a-In–Ga–Zn–O with cation ratio In:Ga:Zn = 2:1:2, defect-free; r²SCAN with semicore states (remark: such values missed their lab check; a learned potential made the glass); mean ¹⁷O QCC magnitude (C_Q, average of 7 quenched configurations) 3.24 MHz; mean ¹⁷O QCC magnitude (C_Q, lowest of 7 quenched configurations) 3.04 MHz; ¹⁷O NMR quadrupolar coupling C_Q (mean absolute value, maximum over 7 melt-quench models) 3.42 MHz; 1σ scatter of the mean absolute C_Q = e²qQ/h of ¹⁷O over 7 quenched samples 0.15 MHz; mean magnitude of the ⁶⁷Zn nuclear quadrupole coupling constant C_Q, averaged over 7 quenched samples 21.4 MHz; lowest average absolute ⁶⁷Zn quadrupole coupling constant C_Q of 7 quenched models 19.2 MHz